{"compound": "Si substituting for Ni at the coincidence interface of NiAl(110) with N-terminated wurtzite AlN(000-1)", "system": "area per solute 0.93 nm², supercell with 8:11 surface cells, rotation angle 12.4°, in-plane strains in AlN of 3.7% and -2.7%", "method": "PBEsol", "remark": "not checked against measurements; an idealized interface, with no sites tried inside the AlN", "minimum segregation energy over all sites, relative to a substitutional site in bulk NiAl (negative if bound) [eV]": -2.46}
{"compound": "Mo-for-Ni substitution at the NiAl(110)‖bcc-Ta(110) coincidence interface", "system": "1 solute per 0.70 nm², 2:3 surface unit cell match, twist angle 0°, Ta strain 0.1% and 0.1%", "method": "r2SCAN", "remark": "not checked against measurements; an idealized interface, with no sites tried inside the Ta", "minimum segregation energy over all sites, relative to a substitutional site in bulk NiAl (negative if bound) [eV]": -0.67}
{"compound": "Mo_Ni at the Σ3 (112)[1-10] STGB in CsCl-type NiAl", "system": "substitutional at the most open Ni site, one solute per 0.80 nm²", "method": "r2SCAN", "remark": "not checked against measurements", "segregation energy relative to a substitutional site in bulk NiAl (negative = favorable segregation) [eV]": -0.32}